When the N_{O}–C_{O} pair in α-quartz SiO₂ [P3₂21] (charge 0, spin 1/2, about C1 symmetry, nucleus: Si with 3 O at 1.62 to 1.64 Å and 1 C at 1.87 Å, 1.87 Å from the atom with the most spin) is calculated with DD-PBE0 on HSE06 geometries (remark: the isotropic part lacks core polarization), the ²⁹Si isotropic hyperfine coupling constant is 38.2 MHz and the A_dip(²⁹Si) (A∥ = A_iso + 2A_dip) is -3.25 MHz.
When the Nᵢ–C_{Si} pair in c-Si (charge 0, spin 1/2, about C1 symmetry, nucleus: Si with 4 Si at 2.36 to 2.45 Å, 3.37 Å from the atom with the most spin) is calculated with PBEsol on HSE06 geometries (remark: the isotropic part lacks core polarization), the ²⁹Si isotropic hyperfine coupling constant is -61.6 MHz and the A_dip(²⁹Si) (A∥ = A_iso + 2A_dip) is 1.40 MHz.
When In on Si's site in 4H-SiC [P63mc] (4H polytype, charge 0, spin 1/2, on the hexagonal site of Si, about C1 symmetry, nucleus: Si with 4 C at 1.86 to 1.90 Å, 1.86 Å from the atom with the most spin) is calculated with r2SCAN on HSE06 geometries (remark: the isotropic part lacks core polarization), the ²⁹Si isotropic hyperfine coupling constant is 20.9 MHz and the A_dip(²⁹Si) (A∥ = A_iso + 2A_dip) is -2.14 MHz.
When the C_{Si}–B_{Si} pair in beta-Si₃N₄ [P6₃/m] (charge +1, spin 1, about Cs symmetry, nucleus: Si with 4 N at 1.70 to 1.81 Å, 1.81 Å from the atom with the most spin) is calculated with r2SCAN on HSE06 geometries (remark: the isotropic part lacks core polarization), the ²⁹Si isotropic hyperfine coupling constant is 22.9 MHz and the A_dip(²⁹Si) (A∥ = A_iso + 2A_dip) is 0.55 MHz.